First-principles data

| compound | symmetry | case | theory | remark | result |
|---|---|---|---|---|---|
| zinc-blende GaAs | F-43m | Be on Ga's site next to a vacancy of As, net spin 0 μB at charge +2 and 1 μB at charge +1 | HISS | one charge is never the lowest (negative U) | ΔQ (+2/+1) 4.68 amu^½ Å; max. atomic displacement, +2/+1 0.31 Å |
| magnesia | Fm3̄m, cubic | Pt_Mg, net spin 2 μB at charge 0 and 1 μB at charge -1 | DD-r²SCAN | - | ΔQ (0/-1) 1.97 amu^½ Å; max. atomic displacement, 0/-1 0.23 Å |
| interstitial H defect in the near-interface region of an amorphous HfO₂/monolayer WSe₂ stack | - | 0.3 Å into the monolayer WSe2 from interface 1, bonded to 1 O at charge +1, bonded to 1 Hf at charge -1 | HSE06+D3(BJ) | one site in one model; one charge is only metastable; its depth differs with its charge; this method missed its lab check; includes rebonding | ΔQ (+1/0) 8.3 amu^½ Å |
| baddeleyite-type hafnium dioxide | - | Hᵢ-Y_Hf, net spin 1 μB at charge -1 and 0 μB at charge -2, in a metastable form at charge -1 | DD-r²SCAN | one charge is never the lowest (negative U); the pair isn't bound at some charges | ΔQ (-1/-2) 4.01 amu^½ Å; max. atomic displacement, -1/-2 0.48 Å |
| H interstitial adjacent to the In-terminated InP(001)/HfO₂ interface | - | 0.5 Å into the amorphous HfO2 from interface 2, the lower cation-terminated (001) face of InP against HfO2, bonded to 1 H at charge +1, bonded to 1 Hf + 1 In at charge -1 | hybrid DFT (HSE06) | one site in one model; one charge is only metastable; the defect moves or rebonds away from this site; a charge may be bound only by the small cell; this method missed its lab check; includes rebonding | ΔQ (0/-1) 14.4 amu^½ Å |
| carbon | Fd3̄m, cubic | Cl_C, net spin 2 μB at charge +1 and 3 μB at charge 0 | HISS | the spin is unsure | ΔQ (+1/0) 1.33 amu^½ Å; max. atomic displacement, +1/0 0.14 Å |
| cubic Y2O3 | Ia-3 | Ge on Y's site, on the Y site with 6 O neighbours at a mean 2.28 Å, net spin 0 μB at charge +1 and 1 μB at charge 0 | DFT (r2SCAN) | one charge is never the lowest (negative U) | ΔQ (+1/0) 4.58 amu^½ Å; max. atomic displacement, +1/0 0.83 Å |
| HfZrO4 | Pc | Mg on Hf's site next to a vacancy of O, on the O site with 2 Hf + 2 Zr neighbours at a mean 2.19 Å, net spin 1 μB at charge -1 and 0 μB at charge -2, in a metastable form at charge -1 | DD-r²SCAN | - | ΔQ (-1/-2) 2.39 amu^½ Å; max. atomic displacement, -1/-2 0.11 Å |
| low quartz (silicon dioxide) | - | Oᵢ-P_Si, net spin 1 μB at charge 0 and 0 μB at charge -1, in a metastable form at charge 0 | HISS | - | ΔQ (0/-1) 4.60 amu^½ Å; max. atomic displacement, 0/-1 0.62 Å |
| β-Si3N4 | P63/m | Mg on Si's site next to Ti on Si's site, net spin 0 μB at charge 0 and 1 μB at charge -1, in a metastable form at charge -1 | HISS | - | ΔQ (0/-1) 3.67 amu^½ Å; max. atomic displacement, 0/-1 0.66 Å |
| rutile (titania) | - | Re_Ti, net spin 2 μB at charge +1 and 3 μB at charge 0, in a metastable form at charge +1 | hybrid DFT (HSE06) | depends on the cell's size | ΔQ (+1/0) 2.32 amu^½ Å; max. atomic displacement, +1/0 0.10 Å |
| 4H-SiC | P63mc | S on C's site next to a vacancy of C, on the hexagonal site of C and the quasi-cubic site of C, net spin 1 μB at charge +3 and 0 μB at charge +2 | DFT (r2SCAN) | the pair isn't bound at some charges | ΔQ (+3/+2) 1.42 amu^½ Å; max. atomic displacement, +3/+2 0.13 Å |
| α-gallium(III) nitride | - | Mn_Ga-F_N, net spin 4 μB at charge +2 and 5 μB at charge +1 | DFT (r2SCAN) | - | ΔQ (+2/+1) 1.68 amu^½ Å; max. atomic displacement, +2/+1 0.16 Å |
| θ-aluminium oxide | C2/m, monoclinic | Hᵢ, net spin 0 μB at charge +1 and 1 μB at charge 0 | HISS | one charge is never the lowest (negative U) | ΔQ (+1/0) 1.94 amu^½ Å; max. atomic displacement, +1/0 0.58 Å |
| Si on C's site near the interface of SiO2 on 4H-SiC(11-20) | - | 0.5 Å into the 4H-SiC from interface 1, at a site bonded to 4 Si | hybrid DFT (HSE06) | one site in one model; this method missed its lab check; includes rebonding | ΔQ (+2/0) 6.6 amu^½ Å |
| bixbyite indium sesquioxide | - | Re_In, on the In site with 6 O neighbours at a mean 2.19 Å, net spin 0 μB at charge +4 and 1 μB at charge +3 | DFT (r2SCAN) | - | ΔQ (+4/+3) 1.54 amu^½ Å; max. atomic displacement, +4/+3 0.09 Å |